DFT results

| Crystal | Space group | Case | Theory | Remark | ⁷³Ge isotropic HF parameter a [MHz] | ⁷³Ge dipolar hyperfine constant T (A∥ = a_iso + 2T) [MHz] |
|---|---|---|---|---|---|---|
| diamond-cubic Ge | Fd-3m | vacancy of Ge next to interstitial F, at the measured lattice, charge -1, spin 1, about Cs symmetry, nucleus: Ge with 4 Ge at 2.45 to 2.47 Å, 4.17 Å from the atom with the most spin, mean of 2 alike | r²SCAN on HSE06 geometries | the ground state is unsure; probably depends on the cell's size; the isotropic part lacks core polarization | -8.30 | -0.97 |
| rutile germanium oxide | - | nitrogen–nitrogen complex (N_O–N_O), charge -1, spin 1/2, about C1 symmetry, nucleus: Ge with 5 O at 1.87 to 1.93 Å and 1 N at 1.90 Å, 1.9 Å from the atom with the most spin | r²SCAN on HSE06 geometries | the isotropic part lacks core polarization | 17.8 | 0.48 |
| zincblende Si₀.₅Ge₀.₅ | - | substitutional tantalum impurity at the silicon site, an ordered alloy, charge 0, spin 1/2, about D2d symmetry, nucleus: Ge with 4 Si at 2.40 Å, 8.21 Å from the atom with the most spin, mean of 8 alike | DD-PBE0 on HSE06 geometries | the isotropic part lacks core polarization | -0.74 | -0.03 |